Simulation summary

crystal & space group & case & method & remark & result \\
\hline
Ir8Pt & I4/mmm & neutral Ir vacancy (next to 11 Ir and 1 Pt), 27-atom cell & SG4 & - & density of states within about 0.4 eV of the Fermi level 1.033 states/eV per atom \\
Pd$_{2}$GeSi & P4mm, No. 99 & (110)-oriented surface, 19.3 Å thin film & OFR2 & doubtful: it includes the strain energy of another functional's geometry & surface energy 0.80 J/m2 \\
Y3RhPd2InSn2 & Amm2 & - & SevenNet-0 (machine-learned potential) & doubtful: it relaxed to a cell whose proportions differ from the given one's by over 8% & shear modulus (Hill average) 14.01 GPa; Young's modulus (Hill average) 39.99 GPa; Poisson's ratio (Hill average) 0.427; longitudinal speed of sound in a polycrystal 3.750 km/s; transverse speed of sound in a polycrystal 1.338 km/s; elastic Debye temperature 161.4 K \\
Ti$_{6}$Rh$_{7}$Al$_{16}$ & Fm$\bar{3}$m, No. 225 & substitutional Co impurity at the Rh site (site 1 of 2), 1-in-7 replacement & LDA & - & density of states within about 0.4 eV of the Fermi level 0.562 states/eV per atom \\
Ba$_{2}$HgAsBi & Cmc2$_{1}$, No. 36 & (110)-oriented surface, 9.2 Å thin film & PBEsol & - & calculated smallest direct gap 0.578 eV \\
RbNa2Bi & Fm-3m & (110) surface, 14.1 Å film & HISS & doubtful: it includes the strain energy of another functional's geometry & surface energy 0.31 J/m2 \\
Ti$_{6}$Ru$_{5}$Ir & Immm, No. 71 & - & PBEsol & - & lowest optical phonon at the zone centre (negative if imaginary) 133.0 cm⁻¹ \\
In$_{3}$GaAl$_{4}$N$_{8}$ & P3m1, No. 156 & neutral N vacancy (site 7 of 8), pure-element reservoirs, 48-atom supercell & PBEsol & - & defect formation energy 1.56 eV \\
Mg3Ir2RhIn3 & P-62m & (10-10) surface, 19.9 Å film & HISS & - & calculated band gap 0.00 eV \\
CsPdTe & C2/m & - & HSE06 & - & density of states within about 0.2 eV of the Fermi level 0.217 states/eV per atom \\
BaCuAs & P2$_{1}$3, No. 198 & - & LDA & - & calculated smallest direct gap 1.036 eV \\
Cs$_{3}$BP$_{2}$ & C2/c, No. 15 & (110)-oriented surface, 19.8 Å thin film & LDA & - & electron affinity 0.84 eV \\